First-principles data

## tetragonal Li2NaO4V in I-42m
PBEsol results
bulk modulus: 53 GPa

## trigonal AuLaSb in P3m1
PBEsol results
lowest q = 0 optical phonon frequency ν_opt (minus sign if imaginary): 66.50 cm^-1

## cubic ordered In0.75Ga0.25 in Pm-3m
LDA results
remark: doubtful: the k-mesh, or the interpolation on it, may be too coarse
density of states N(E) averaged over approximately E_F ± 0.2 eV: 0.525 states/eV per atom
⟨v_F⟩: 11.32 10⁵ m/s

## tetragonal Br5In2K3 in I4/mmm
CAM-B3LYP results
G_Hill: 7.13 GPa
Young's modulus E in the Hill approximation: 18.48 GPa
stiffness matrix element C11: 24.25 GPa
stiffness matrix element C12: 14.37 GPa
stiffness matrix element C13: 6.58 GPa
stiffness matrix element C33: 32.60 GPa